First-principles data

Cr2Tl (I4/mmm) / DFT (r2SCAN) (remark: without LO-TO splitting) / maximum zone-center phonon frequency (no LO-TO splitting): 342 cm^-1